According to rev-vdW-DF2, CH3NH2 adsorbed on the (111) facet of NiSi2 with Si as the terminating layer has a zero-point energy change on adsorption (ΔZPE) of 0.09 eV, a net Bader charge of the adsorbate of 0.00 e, a work function change upon adsorption at one adsorbate per 1.15 nm² of -1.04 eV and a largest harmonic frequency of the adsorbed species of 3333 cm-1.
According to rev-vdW-DF2, SiF2I2 on Ni/Si-terminated NiSi(111) has a zero-point energy change on adsorption (ΔZPE) of 0.02 eV, a net Bader charge of the adsorbate of 0.04 e, a work function change upon adsorption at one adsorbate per 1.16 nm² of -0.15 eV and a largest harmonic frequency of the adsorbed species of 920 cm-1.